Calculated properties

tetragonal LaRhPdSi2 [I-4m2] was studied in r2SCAN, where its lattice constant a equals 4.199 Å, its lattice constant c equals 10.13 Å, its density equals 7.523 g/cm³, its mean distance to the nearest neighbour equals 2.613 Å and its shortest distance between two atoms equals 2.461 Å.

Sulfur-site antimony in trigonal Ba2SH2 [P-3m1] (substituted fraction x = 1/6) was studied in LDA (remark: doubtful: it includes the strain energy of another functional's geometry), where its substitution energy equals 4.0 eV.

Within HSE06, the monoclinic Ag2GaS3(010) surface [Cc] (12.0-Å-thick slab) is found to have a calculated band gap of 0.0 eV.

orthorhombic B7N4P3 [Imm2] was studied in r2SCAN+D3(BJ), where its energy of formation equals -0.5 eV/atom.